Calculated properties

When BaPdGe2 (Pmmn) is calculated with r2SCAN, the bandwidth of hyperbolic dispersion is 0.65 eV, the chroma in the L*a*b* color space is 1, the perceptual lightness L* is 70, the red–green coordinate a* is 0.00, the CIELAB yellow-blue coordinate b* is 1 and the minimum ħω_p over polarizations is 1.26 eV. When BaIrIn6(1 2 1) surface (Immm) is calculated with r2SCAN, the specific surface energy is 0.71 J m-2. We ran r2SCAN on PuIr3B2 (P6/mmm) and found that its largest site-resolved magnetic moment is 4.93 Bohr magnetons, its J_s is 0.00 T, its abs(P(E_F)) is 0.00 % and its magnetic energy difference ΔE = E_other − E_FM (lowest-energy other order) is -9 meV per magnetic atom. When LiLa3MnO7 (P21/m) is calculated with r2SCAN (remark: with a line 86% as strong at 425 cm⁻¹), the wavenumber of the strongest IR band is 313 1/cm. We ran Boltzmann equation in r²SCAN, with Ga's mass set to 52 on Ga3BO6 (Pnma) (temperature: 300, mass of: Ga, mass: 52.0) and found that its orientation-averaged phonon thermal conductivity at 300 K from the Boltzmann transport equation using r²SCAN and a modified mass for one element is 5.51 W/mK, its lattice thermal conductivity along the most conductive direction at 300 K (BTE, r2SCAN, atomic mass of one element changed) is 6.32 W/mK, its lowest directional κ_L at 300 K (r2SCAN, phonon BTE, mass of one element altered) is 4.78 W/mK, its ratio of κ_ph along the most conductive direction to that along the least conductive at 300 K with one element assigned a different mass (Boltzmann transport, r²SCAN meta-GGA) is 1.32, its r2SCAN BTE isotope-pure κ_ph at T = 300 K, averaged over directions, with one element assigned a different mass is 5.60 W/mK and its average frequency-normalised phonon broadening at 300 K from Boltzmann transport in r2SCAN with a modified mass for one element is 1.93 %. We ran the Bethe-Salpeter equation (on r²SCAN's bands) on Ba2Zn3F10 (C2/m) and found that its BSE-calculated electron–hole binding energy of the lowest-lying spin-singlet exciton is 1.451 eV, its energy of the lowest singlet exciton relative to the lowest triplet is 202.1 meV, its splitting between the lowest singlet and the first non-dark singlet is 91 meV and its splitting between the lowest singlet and the lowest bright exciton is 1229 meV. We ran r²SCAN+rVV10 on CaSeO4 (I41/a) and found that its average volume per atom is 12.2 Å^3/atom. When Al10Si2O19 (Pm) is calculated with r²SCAN+rVV10, the enthalpy of formation is -3.22 eV per atom. When Ca5B3N6 (Im-3m) is calculated with r2SCAN, the enthalpy of formation is -1.27 eV per atom. We ran HSE06 on Ba2LaBiO6 (C2/m) and found that its enthalpy of formation is -2.40 eV per atom. We ran r²SCAN, from the Fermi surface on La3Bi2Se (P-3m1) and found that its average Drude plasma frequency is 2.79 eV. When YTa2N4 (Cmcm) is calculated with the RPA on the rivals' mixture (on r²SCAN's orbitals), the E_RPA(compound) − E_RPA(competing phases) is -105 meV atom⁻¹. When ScHBr2 (P63/mmc) is calculated with HSE06+D3, the computed E_gap is 3.50 eV. When Sc2Mg2Ag (I4/mmm) is calculated with isotropic Eliashberg theory in r²SCAN, the isotropic Eliashberg T_c is 0.1 K. We ran r2SCAN on SrAu3Ga4(1 0 2) surface (P4/mmm) and found that its specific surface energy is 0.82 J m-2. We ran r2SCAN on Zr11VO24 (P1) and found that its bulk elastic modulus is 203 GPa. We ran Boltzmann equation in r²SCAN on NaGaGe2O6 (C2/c) and found that its relative coherence contribution to the lattice thermal conductivity at 300 K (BTE, r2SCAN) is 15.23 %, its κ_ph anisotropy ratio (max/min, 300 K, r2SCAN-BTE) is 1.56, its κ_lat along the lowest-conductivity axis (T = 300 K, BTE, r²SCAN) is 3.00 W/mK, its mean phonon Γ/ω at 300 K (r2SCAN BTE) is 2.96 % and its average κ_L (r2SCAN, 300 K) is 3.67 W/mK. When Ta4GaSi(3 3 2) surface (I422) is calculated with r2SCAN, the WF is 4.36 eV. When CeHf7O16 (P-1) is calculated with r2SCAN, the elastic shear modulus is 85 GPa and the Young's modulus E is 224 GPa. When orthorhombic SiAs2 (Pbam) is calculated with strained cells' stresses (r²SCAN+rVV10), the longitudinal (P-wave) modulus fed into AMSET is 49 GPa. We ran r2SCAN on the (012) surface of AgZn3InS5 (P1) and found that its specific surface energy is 0.45 J m-2. We ran HSE06 on AgCuZnSnTe4 (I-4) and found that its computed E_g^dir is 0.43 eV. When half-Heusler ScRhTe is calculated with HSE06, the net spin moment is 0.00 Bohr magnetons per atom. When Sr2PdAl2 (C2/c) is calculated with r2SCAN, the volumetric mass density is 4.11 g/cm3, the energy relative to the most stable decomposition products is 37 meV atom⁻¹, the E_coh per atom is 3.47 eV per atom and the D(E_F) is 0.48 per eV per atom.